Calculated properties

Crystal	Symmetry	Case	Method	Remark	Result
amorphous-phase Ga2O3	-	O atom (bonded to 2 Ga; 3.96 Å from the defect) at interstitial H (charge +1; as a hydroxyl; nearest metals Ga at 2.5 Å, Ga at 2.5 Å, Ga at 2.8 Å, Ga at 2.9 Å and Ga at 3.2 Å)	r2SCAN meta-GGA	such values missed their lab check; a learned potential made the glass; includes a lasting rearrangement of the glass; the sign means little, as η is near 1	quadrupole coupling C_Q of ¹⁷O -5.50 MHz; field-gradient asymmetry η 0.91
antipolar Pbca phase of Hf0.5Zr0.5O2 with Sc substituted on 12.5% of the cation sites and 3.12% of the O sites vacant for charge compensation	-	clamped to the polar phase's (001) plane at +2% biaxial strain, in its own lowest orientation, one quasi-random Hf14Zr14Sc4O62 cell	DFT (PBEsol)	not checked against measurements	shortest edge of the pseudocubic cell 4.950 Å; middle edge of the pseudocubic cell 5.138 Å; longest edge of the pseudocubic cell 5.313 Å
α-quartz SiO2	P3221	F on O's site next to Sn on Si's site, net spin 1 μB at charge 0 and 0 μB at charge -1, in a metastable form at charge -1	HISS	it has rearranged away from the named sites	mass-weighted displacement ΔQ between the charge states (0/-1) 5.39 amu^½ Å; largest displacement of an atom between the charge states (0/-1) 0.46 Å
alpha-Al2O3	R-3c, #167	Y–Mg defect pair (Y_Al–Mg_Al), charge +2, spin 3/2, about C1 symmetry, nucleus: O with 3 Al at 1.87 to 2.02 Å, 4.75 Å from the atom with the most spin	PBEsol on HSE06 geometries	-	isotropic ¹⁷O hyperfine coupling a -7.25 MHz; axial ¹⁷O hyperfine coupling b (A∥ = a + 2b) -24.8 MHz; quadrupole coupling eQVzz/h of ¹⁷O -7.16 MHz; net spin on the atom (in its Voronoi cell) 0.470 electrons
wurtzite AlN	-	Zn–Zn defect pair (Zn_Al–Zn_Al), charge +1, spin 3/2, about Cs symmetry, nucleus: Al with 4 N at 1.87 to 1.91 Å, 1.91 Å from the atom with the most spin, mean of 2 alike, the lower in isotropic coupling's size of 2 such	HSE06 hybrid DFT	-	quadrupole coupling eQVzz/h of ²⁷Al 4.85 MHz; field-gradient asymmetry η 0.46; net spin on the atom (in its Voronoi cell) -0.003 electrons; net s spin on the atom (in its PAW sphere) -0.003 electrons; net p spin on the atom (in its PAW sphere) -0.004 electrons; net d spin on the atom (in its PAW sphere) 0.003 electrons
polar orthorhombic (Pca21) HfO2 with N on 3.12% of the anion sites and compensating vacancies on 1.56% of the O sites	-	(001) film at -2% biaxial strain, Hf32O61N2 cell, single domain, axis 1 the long one and 3 along the polarization as counted from fluorite	r²SCAN+rVV10	not checked against measurements	elastic constant C44 96 GPa; elastic constant C55 105 GPa; elastic constant C66 148 GPa
Al	Fm-3m, #225	Ni solute	PBEsol on r²SCAN geometries	the same calculation in r2SCAN missed its lab check on differences between solutes	equilibrium activation energy of diffusion by vacancies, from its most stable site 1.62 eV
I-doped 2H-MoTe2 (P63/mmc) with 2.08% of Te sites substituted (5.4×10²⁰ cm⁻³)	-	bulk layered crystal, periodic array of neutral dopants, at the undoped r2SCAN+rVV10 lattice, no spin-orbit coupling	TASK on r²SCAN+rVV10 geometries	not checked against measurements; the sampled k-points may miss some valleys	Fermi level above the conduction band edge (undoped host with as many electrons in jellium) 0.074 eV
homogeneous gas-phase protolytic reaction between W(OH)2F4 and H2O producing W(OH)3F3 and HF	-	-	ωB97X-D3(BJ)	-	activation entropy at 298 K and 1 bar (from separated reactants, singlet path) -183.2 J/(mol K); zero-point contribution to the activation enthalpy (from separated reactants, singlet path) 10.9 kJ/mol
hydroxylated monoclinic HfO2(001), with 7.6 bridging OH per nm²	-	loss peak (mostly the O-H stretch of weakly hydrogen-bonded OH bonded to two Hf) in the infrared difference spectrum (after less before, reacting groups only, field normal to the surface, 20 cm-1 line width) of the step O-H* + (O)2HfCl2* → (O)3HfCl* + HCl (earlier: HfCl4 binds at O-H and loses Cl as HCl, then the grafted group loses Cl as HCl to another O-H; one surface proton had also moved), 1.1 nm² cell	r²SCAN+rVV10	such values missed their lab check in r2SCAN+rVV10; the product may have lower forms	harmonic wavenumber 3789 cm-1
interstitial H in amorphous Sn-Zn oxide (Sn:Zn = 1:2)	-	charge -1, as a hydroxyl whose O is bonded to Zn at 2.07 Å, Zn at 2.11 Å, Sn at 2.25 Å, with the next O 2.26 Å from H	r2SCAN meta-GGA	a learned potential made the glass; this method's wavenumbers just missed their lab check	harmonic O-H stretch wavenumber 3688 cm-1; O-H bond length 0.969 Å; Bader charge of H 0.57 e
reaction Ti(N(CH3)2)3Cp(g) + 2 SiH3N(CH3)2(g) → TiSi2(s) + CpH(g) + 3 HN(CH3)2(g) + 2 CH3NCH2(g) + 2 H2(g)	-	-	rev-vdW-DF2	this method missed its lab check, putting depositions too far uphill	electronic reaction energy 3.20 eV; reaction free energy with each gas at 1 bar (200 °C) -0.26 eV; reaction free energy with each gas at 1 bar (300 °C) -0.95 eV; reaction free energy with each gas at 1 bar (400 °C) -1.63 eV
scandium-doped tetragonal Hf0.75Zr0.25O2 (space group P42/nmc) with Sc on 12.5% of its cation sites and compensating vacancies on 3.12% of its O sites	-	stress-free, one quasi-random Hf21Zr7Sc4O62 cell	r2SCAN meta-GGA	the same calculation in r2SCAN+rVV10 missed its lab check	energy relative to the polar Pca21 phase 17.1 meV per formula unit
the reaction Al(CH3CH(CH2)CH3)(iPr-amd)* → Al(iPr-amd)* + CH3CH(CH2)CH3* on Al/Cu-terminated θ-CuAl2(101)	-	iPr-amd: N,N'-diisopropylacetamidinate	r²SCAN+rVV10//rev-vdW-DF2	this method puts whole depositions too far uphill	reaction energy (each species adsorbed separately) 0.41 eV
saddle point for the gas-phase RhCl3 + Ga(CH3)3 → Rh(CH3)Cl2 + Ga(CH3)2Cl ligand-exchange reaction	-	singlet path, step 2 of 2	ωB97X-D3(BJ)	-	Rh-Cl distance (bond that the reaction breaks) 2.25 Å; Rh-Cl Mayer bond order (bond that the reaction breaks) 0.87; Ga-C distance (bond that the reaction breaks) 2.32 Å; Ga-C Mayer bond order (bond that the reaction breaks) 0.29; Rh-C distance (bond that the reaction forms) 2.13 Å; Rh-C Mayer bond order (bond that the reaction forms) 0.81
amorphous In-Ga-Zn oxide (In:Ga:Zn = 5:1:3)	-	O atom (bonded to 1 In and 3 Zn; 3.43 Å from the defect) at an O vacancy with one H 3.0 Å away (charge -1; as H on metal; the missing O was bonded to 1 Ga and 2 Zn; the metals nearest to the vacant site are Ga at 1.6 Å, Zn at 1.7 Å, Zn at 2.0 Å, Zn at 3.0 Å and Zn at 3.2 Å)	HSE06 on r²SCAN geometries	such values missed their lab check; a learned potential made the glass; it may ionize in a larger cell; metals trap two of the electrons, and in HSE06 such forms are almost never as stable as charge +1	quadrupole coupling C_Q of ¹⁷O -4.92 MHz
cyclic CH(SiH)CHCHCHCH adsorbed on Si-terminated Mo5Si3(110)	-	-	rev-vdW-DF2	this method missed its lab check	formation energy (against SiH4(g), CH4(g) and H2(g)) 4.38 eV
m-phase HfO2(010) film between TiN(001) contacts	-	O atom (bonded to 1 Al at 1.84 Å and 2 Hf at 2.07 to 2.19 Å; bonded to the added Al; 2.2 Å into the monoclinic HfO2(010) from the electrode's outer plane) at Al on Ti's site (0.4 Å outside the electrode's outer plane) in a stack	PBEsol ΔSCF on r²SCAN geometries	atoms' shifts narrowly missed their lab check; one small model of the interface; the stack has a lower, rebuilt form	core-level O 1s binding-energy shift (relative to the same atom without the defect) 0.36 eV; initial-state part of the O 1s shift (relative to the same atom without the defect) -0.05 eV; final-state (screening) part of the O 1s shift (relative to the same atom without the defect) 0.41 eV
sodium at the Σ5 (310)[001] symmetric tilt grain boundary in fcc copper	-	substituting on the most open Cu site, one solute atom per 0.81 nm²	r2SCAN meta-GGA	this method missed its lab check	segregation energy from a substitutional site in bulk Cu (negative if bound) -1.32 eV
amorphous ZrO2	-	reaction Zr-O + H2S → Zr-SH + H-O of one molecule with one Zr-O bond, at one 2.04 Å bond picked as typical, with the attacked Zr bonded to 6 O, and the leaving O to 3 Zr at angles of 106° and 142° to the bond, in the product	r²SCAN+rVV10	a learned potential made the glass; other bonds change too; the attacked bond doesn't fully break	distance from the attacked Zr to the leaving O 2.20 Å; distance from the attacked Zr to the molecule's S 3.00 Å; distance from the molecule's S to the transferred H 3.96 Å; distance from the leaving O to the transferred H 1.00 Å
the reaction Ta(CO)3* → Ta(CO)2* + CO* on N-terminated ε-TaN(10-11)	-	-	r²SCAN+rVV10//rev-vdW-DF2	the same calculation in rev-vdW-DF2 missed its lab check	activation barrier from the adsorbed reactant 0.39 eV
(11-20) facet of α-AlF3	-	ligand transfer F* + AlCl(CH3)2 → Cl* + AlF(CH3)2, which hands Cl to a top Al atom (originally bonded to 5 F), 1.39 nm² cell	ωB97M-V//r²SCAN+rVV10	not checked against measurements	adsorption energy before reaction (negative if bound) -1.95 eV; reaction energy (from the separated reactants to the separated products) 0.02 eV; reaction energy (from the separated reactants to the adsorbed products, before desorption) -2.01 eV; desorption energy of the gaseous product 2.03 eV
In-Ga-Zn oxide (amorphous, 4:1:1 metal atomic ratio)	-	O atom (neighbours Ga at 1.85 Å (which has 4 O), In at 2.02 Å (5 O), In at 2.09 Å (5 O)), defect-free, quenched sample 6, rearranged to a lower form, 1 eV broadening, energy scale calibrated to ZnO's measured peak	r²SCAN with a full core hole	not checked against measurements; a learned potential made the glass	peak cross-section of the O K-edge absorption (1st of 3 peaks) 0.79 Mb; peak cross-section of the O K-edge absorption (2nd of 3 peaks) 0.98 Mb; peak cross-section of the O K-edge absorption (3rd of 3 peaks) 0.31 Mb
rock-salt ZnO supercell with 4 of its 16 Zn atoms replaced by Be	-	one quasi-random cell, stress-free, space group P1	r²SCAN+rVV10	not checked against measurements; the rock-salt cell is probably only metastable; the rock-salt cell is far from its ideal form; functionals give different forms of the rock-salt cell	share of O in the valence band edge 0.70; share of Zn in the valence band edge 0.30; share of Zn in the conduction band edge 0.54; share of O in the conduction band edge 0.42
In-Ga-Zn oxide (amorphous, 2:1:1 metal atomic ratio)	-	O atom (bonded to 2 In, 1 Ga and 1 Zn; 2.57 Å from the defect) at an O vacancy holding one H (charge -1; as H on metal; the missing O was bonded to 1 In, 1 Ga and 1 Zn; nearest metals Ga at 1.5 Å, In at 1.9 Å, Zn at 2.4 Å, Ga at 3.4 Å and Ga at 3.6 Å)	LAK on r²SCAN geometries	such values missed their lab check; a learned potential made the glass; it may ionize in a larger cell; metals trap two of the electrons, and in HSE06 such forms are almost never as stable as charge +1	quadrupole coupling C_Q of ¹⁷O -2.27 MHz
bixbyite Y2O3	-	Sb substitutional on Y, on the Y site with 6 O neighbours at a mean 2.28 Å, net spin 1 μB at charge +1 and 0 μB at charge 0	DD-r²SCAN	one charge is never the lowest (negative U); the host also self-traps holes; such barriers missed their lab check, and real ones can be far lower	classical capture barrier from the configuration-coordinate curves (hole capture at charge 0) 0.86 eV; Marcus capture barrier (hole capture at charge 0) 0.58 eV
Si2Cl6(a) → SiCl2SiCl3(a) + Cl(a) on Si-terminated TaSi2(10-12) predosed to a coverage of 5.2 I atoms/nm²	-	1.53 nm² cell	rev-vdW-DF2	this method missed its lab check on clean surfaces' barriers; the saddle has no imaginary mode on a rigid slab	activation barrier from the adsorbed reactant 1.40 eV; energy of the transition state relative to the gas-phase reactant 0.82 eV
BN	F-43m, #216	Ni substitutional on B, charge -1, spin 1, about Cs symmetry, nucleus: Ni with 4 N at 1.81 to 1.82 Å, part of the defect and with the most spin	HSE06 hybrid DFT	-	net spin on the atom (in its Voronoi cell) 1.543 electrons; net s spin on the atom (in its PAW sphere) 0.005 electrons; net p spin on the atom (in its PAW sphere) 0.062 electrons; net d spin on the atom (in its PAW sphere) 1.408 electrons
In-Ga-Zn oxide (amorphous, 10:1:1 metal atomic ratio)	-	In atom (neighbours O at 2.13, 2.15, 2.16 and 2.17 Å; H at 1.86 Å; nearest metal In at 3.30 Å; 1.86 Å from the defect) at an O vacancy holding one H (charge -1; as H on metal; the missing O was bonded to 4 In; nearest metals In at 2.0 Å, In at 2.4 Å, Zn at 2.6 Å, In at 2.8 Å and In at 2.8 Å)	HSE06 on r²SCAN geometries	such values missed their lab check, which had only other elements; a learned potential made the glass; it may ionize in a larger cell; metals trap two of the electrons, and in HSE06 such forms are almost never as stable as charge +1; includes a lasting rearrangement of the glass	quadrupole coupling C_Q of ¹¹⁵In 283 MHz; field-gradient asymmetry η 0.31
clean Ge(100)-p(2×2) with buckled dimers	-	C atom (bonded to H, C and S, and to Ge of the surface; one of 2 alike) of intact adsorbed thiophene, coverage 0.78 per nm²	r²SCAN+rVV10	-	bond length C-H 1.09 Å; bond length C-C 1.48 Å; bond length C-S 1.82 Å; bond length C-Ge (to the surface) 2.06 Å; height above the adsorbate-free surface's top heavy atom 1.6 Å
one O atom on free-standing monolayer h-BN with a Stone-Wales defect	-	the relaxed defect's two sides differ, and one is called the upper, where it lands from above	r²SCAN+rVV10	the atom heals the defect	height above the sheet's mid-plane 1.30 Å; Bader charge of O -1.60 e; magnetic moment in the PAW sphere of O 0.00 μB; shortest distance from the guest O to the sheet's B 1.37 Å; largest displacement of an atom of the sheet 1.69 Å; net spin moment 0.00 μB
Ta	Im-3m	Ir migration by the interstitial mechanism	PBEsol on r²SCAN geometries	the same calculation in r2SCAN missed its lab check	energy of the highest saddle above the substitutional guest 4.91 eV